crystal & space group & method & remark & formation energy [eV/atom] \\
\hline
tetragonal TiZnAu & I4mm & DFT (LDA) & doubtful: it includes the strain energy of another functional's geometry & -0.30 \\